crystal & system & method & remark & result \\
\hline
the reaction AlH(CH3)2* → Al(CH3)2* + H* on Al/Ir-terminated IrAl(110) precovered with 2.9 PF3 per nm² & 1.02 nm² cell & harmonic transition-state theory on RPBE//rev-vdW-DF2 & a bond is so stretched that an adsorbate may be little more than its pieces; no saddle, as the path falls straight to the products & log10(k$_{f}$/s⁻¹) at 200 °C 9.4; log10(k$_{f}$/s⁻¹) at 300 °C 9.9; log10(k$_{f}$/s⁻¹) at 400 °C 10.3; log10 of the reverse rate coefficient in s⁻¹ per surface site at 300 °C, for unit coverages of the reacting species 8.0 \\
reaction HfH(cyclo[CCHCHCHCH])Cp(NH)Cl* → HfH(cyclo[CCHCHCHCH])Cp(NH)* + Cl* on Hf/N-terminated HfN(100) & - & harmonic transition-state theory on RPBE//rev-vdW-DF2 & - & log10(k$_{f}$/s⁻¹) at 200 °C 11.0; log10(k$_{f}$/s⁻¹) at 300 °C 11.3; log10(k$_{f}$/s⁻¹) at 400 °C 11.4; log10 of the reverse rate coefficient in s⁻¹ per surface site at 300 °C, for unit coverages of the reacting species 7.3 \\
H transfer from adsorbed SiH$_{3}$N(CH$_{3}$)$_{2}$ to the Mo/Si-terminated tetragonal MoSi$_{2}$(110) surface to give SiH$_{2}$N(CH$_{3}$)$_{2}$* and H* & - & harmonic transition-state theory on optB88-vdW//rev-vdW-DF2 & the same calculation in rev-vdW-DF2 missed its lab check on barriers & log10(k$_{f}$/s⁻¹) at 200 °C 9.6; log10(k$_{f}$/s⁻¹) at 300 °C 10.1; log10(k$_{f}$/s⁻¹) at 400 °C 10.3; log10 of the reverse rate coefficient in s⁻¹ per surface site at 300 °C, for unit coverages of the reacting species 8.7; log10 γ at 300 °C, γ = reaction probability per gas-surface collision 0.0 \\
Co(c-CCHCHCHCH)(CO)$_{2}$* → Co(CO)$_{2}$* + c-CCHCHCHCH* on Co(0001) & - & harmonic transition-state theory on optB88-vdW//rev-vdW-DF2 & the same calculation in rev-vdW-DF2 missed its lab check on barriers; a ligand is bound by another atom than usual; an adsorbate's ring lies on the surface, and has nearly left its metal & log10(k$_{f}$/s⁻¹) at 200 °C 4.0; log10(k$_{f}$/s⁻¹) at 300 °C 5.5; log10(k$_{f}$/s⁻¹) at 400 °C 6.6 \\